{"formula": "orthorhombic Pmc2₁ MgZnO2 with Ge at 2.6×10²¹ cm⁻³ on 12.5% of Zn sites", "case": "chemically ordered alloy, supercell of neutral dopants, lattice constants from undoped r2SCAN, m dopant site, SOC not included", "xc": "HSE06 on r²SCAN geometries", "remark": "not checked against measurements; the host is distorted throughout the cell; another form is close in energy, and other methods may prefer it", "calculated band center of the lowest impurity band in the band gap, measured from the valence band maximum [eV]": 0.25, "calculated minimum energy of the lowest impurity band in the band gap, measured from the valence band maximum [eV]": 0.14, "calculated E_IB,top − E_VBM for the lowest in-gap impurity band [eV]": 0.31, "occupation of the lowest dopant-induced band in the gap [%]": 100, "Ge-projected weight of the lowest gap impurity band [%]": 5, "share of the lowest impurity band in the gap residing on Ge's neighboring atoms [%]": 25}